| crystal | symmetry | system | theory | remark | ΔEf [eV] |
|---|---|---|---|---|---|
| FeLaBa2O6 | Fm-3m | neutral O self-interstitial, 30-site supercell, all Δμ = 0 relative to the elemental phases | HSE06 hybrid DFT | not the ground state; doubtful: it includes the strain energy of another functional's geometry | 1.25 |
| Al2CdS3Se | P1 | neutral Cd on the Al site (site 1 of 2), 35-site supercell, all Δμ = 0 relative to the elemental phases | r2SCAN meta-GGA | - | 2.95 |